Calculations on a Si atom (in SiH; bonded to H, and to 3 Pt of the surface) of reacted SiH2I2 (split into SiH (on Pt), H (on Pt) and 2 × I (on Pt)) on pristine platinum (111) substrate (adsorption density 0.94 nm⁻²) with RPBE ΔSCF on r2SCAN+rVV10 geometries (remark: not checked against measurements; other products may be lower) yield a work-function-corrected Si 2p3/2 BE shift (adsorbate-free surface Φ added) relative to Si coordinated by 2 H and 2 I in gas-phase SiH₂I₂ of -2.67 eV.

With BEEF-vdW on rescaled rev-vdW-DF2 geometries, we obtain for atomic carbon occupying a subsurface interstice of silicon/titanium-terminated Ti₅Si₃(0001) (2.1 C atoms/nm², lowest-energy site within 2.15 Å below the surface) (remark: the same calculation in rev-vdW-DF2 missed its lab check on pure metals) a reaction energy for CH₄(g) → C(absorbed) + 2 H₂(g) (negative if exothermic) of -1.12 eV and a relative energy vs. surface C of -2.18 eV.

Calculations on an O atom (neighbours Ga at 1.80 Å (which has 4 O), In at 2.18 Å (6 O), In at 2.19 Å (6 O)) in amorphous In-Ga-Zn oxide (In:Ga:Zn = 5:1:3) (defect-free, quenched sample 6, 1 eV broadening, energy scale calibrated to ZnO's measured peak) with r2SCAN with half a core hole (remark: such values missed their lab check; a learned potential made the glass) yield a X-ray absorption onset E_onset at the O K edge (0.25 Mb criterion) of 531.79 eV, a center of mass of the O K-edge XAS spectrum between 528 and 548 eV of 538.29 eV, an O K-edge XAS peak position (1st of 2 peaks) of 534.5 eV and an E_peak (O K-edge XAS, 2nd of 2 peaks) of 537.7 eV.

Calculations on an extra Ag atom in borosilicate glass with four B to 15 Si (charge 0, mean over cells) with r2SCAN (remark: not checked against measurements; the glass is a bond-switching model) yield an E_m for migration 10 Å away from the lowest-energy site of 0.39 eV.

With r2SCAN+rVV10, we obtain for the band of the rock of CH3 bonded to Si (mixed with the antisymmetric Si-C stretch of CH3 bonded to Si; motion of the slab's own bonds; the 3rd highest in wavenumber of 3 such; 2 modes per cell) at the reacting site before the step O-SiMe3* + SiH2(NEt2)2 → O-SiH2(NEt2)* + SiMe3(NEt2) (earlier: SiMe3(NMe2) binds at O-H and loses NMe2 as HNMe2) on α-cristobalite SiO2(101) with 4.9 single silanols per nm² (1.6 nm² cell) (remark: not checked against measurements; less sure, as it couples to atoms that were held) an integrated IR absorption intensity per cell, polarised along the surface normal of 1.8 km/mol.

With PBEsol ΔSCF on r2SCAN+rVV10 geometries, we obtain for a C atom (in a molecule with no bond to the surface; bonded to 2 C; one of 2 alike) of intact adsorbed 3-hexyne on hydroxylated α-Al₂O₃(0001) (15.3 bridging OH/nm²) (adsorption density 0.73 nm⁻²) a C 1s BE (vs. E_vac of the adsorbate-free surface, one-point calibration to experiment) of 289.21 eV.

With r2SCAN, we obtain for Al in place of Si at the coincidence heterointerface of tetragonal MoSi₂(110) and pure Ru(0001) (one solute per 1.24 nm² of interface, lattice-matched at 7:19 surface cells with a 4.2° twist, mismatch strain of 1.6% and 1.3% taken up by Ru) (remark: not checked against measurements; an idealized interface, with no sites tried inside the Ru) a solute segregation energy to the energetically preferred site from a substitutional site in bulk MoSi₂ (negative if bound) of -0.10 eV.

Calculations on FE PbZr₀.₅Ti₀.₅O₃ (tetragonal, P4mm, (001) orientation) between the Rh-terminated faces of two RhAl(001) electrodes shorted together (16 cation planes thick, ending in (Zr,Ti)O2 below and PbO above, ordered alloy, CsCl-type RhAl strained to fit the film, abrupt single-domain model, polarized away from the top interface) with PBEsol on r2SCAN+rVV10 geometries (remark: not checked against measurements; the electrode is strained by up to 5.2%; a band edge is near the Fermi level in r2SCAN+rVV10, so carriers may spill into the film) yield an out-of-plane internal field E_int in the film (positive if parallel to the polarization) of -4.8 MV/cm.

With r2SCAN, we obtain for an In atom (bonded to 6 O; 3.70 Å from the defect) at an O vacancy holding one H (charge -1; as H on metal; the missing O was bonded to 3 In and 1 Zn; nearest metals In at 2.1 Å, In at 2.1 Å, Zn at 2.2 Å, In at 2.6 Å and Zn at 3.7 Å) in amorphous phase of In-Ga-Zn-O with 10:1:1 cation stoichiometry (remark: not checked against measurements; a learned potential made the glass; it may ionize in a larger cell; metals trap two of the electrons, and in HSE06 such forms are almost never as stable as charge +1; without the cell's charged background, about 0.2 eV higher per unit of positive charge; with the core hole its sign may differ) an In 1s BE shift (initial state only) vs. mean In BE of the defect-free film of -0.25 eV and an In 1s binding energy shift without final-state effects, relative to the same atom in the absence of the defect of 0.19 eV.

Calculations on a Ga atom (bonded to 4 O; 3.49 Å from the defect) at an O vacancy holding one H (charge -1; as H on metal; the missing O was bonded to 2 In and 2 Ga; nearest metals Ga at 1.8 Å, In at 2.4 Å, Ga at 2.5 Å, In at 3.1 Å and In at 3.3 Å) in amorphous phase of In-Ga-Zn-O with 2:3:1 cation stoichiometry with HSE06 on r2SCAN geometries (remark: such values missed their lab check; a learned potential made the glass; it may ionize in a larger cell; metals trap two of the electrons, and in HSE06 such forms are almost never as stable as charge +1) yield a C_Q(⁷¹Ga) of 13.5 MHz.

With LC-ωPBE-D3(BJ)/SMD//B3LYP-D4, we obtain for the aqueous oxidation of the Ge-Ge bond of Ge(OH)2-Ge on an edge of a ten-atom cage cut from germanium and capped with H, as on a (100) face (a cluster model of germanium) by peracetic acid (3 further explicit waters, etchant at 1 mol/L, multistep oxidation) (remark: this method missed its lab check; the change with temperature is unreliable; B3LYP-D4 and ωB97M-V disagree, so the saddle may be misplaced; ωB97M-V's barriers for Ge and SiGe are far above those from measured etch rates) a per-bond log10 TST rate (rate in s⁻¹) for 1 M etchant at T = 80 °C of -7.4.

With ωB97X-D3(BJ), we obtain for the reactant complex (RC) of MoOCl₃ + (CH₃)₂NNH₂ → MoO(CH₃N(CH₃)NH)Cl₂ + HCl, a gas-phase protolysis (spin-1/2 state) a Mo–Cl distance (bond broken in the reaction) of 2.31 angstrom, a Mo–Cl Mayer BO (bond cleaved in the reaction) of 0.92, a H–N distance (bond broken in the reaction) of 1.02 angstrom, a H–N Mayer BO (bond cleaved in the reaction) of 0.97, a d(Mo–N) for the bond formed by the reaction of 2.29 angstrom and a MBO of the Mo–N bond that forms in the reaction of 0.44.